| crystal | system | theory | remark | harmonic wavenumber [cm-1] |
|---|---|---|---|---|
| α-cristobalite SiO2(101) with 4.9 single silanols per nm² | band of the antisymmetric Si-O stretch of O bonded to two Si (one mode per cell) at the reacting site after the step O-H* + SiMe3(NEt2) → O-SiMe2(NEt2)* + CH4, 1.6 nm² cell | rev-vdW-DF2 | such values missed their lab check in r2SCAN+rVV10; the product may have lower forms | 1071 |